Calculated properties

GaP, Cd_Ga–Mg_Ga, charge -1, spin 1/2, about Cs symmetry, nucleus: P with 4 Ga at 2.35 to 2.37 Å, 3.75 Å from the atom with the most spin, mean of 2 alike by PBEsol on HSE06 geometries (remark: the isotropic part lacks core polarization; in a test radical the isotropic part was over 25% off the all-electron value) → ³¹P Fermi contact hyperfine constant 7.08 MHz, anisotropic part of the ³¹P hyperfine tensor, (A∥ − a_iso)/2 7.69 MHz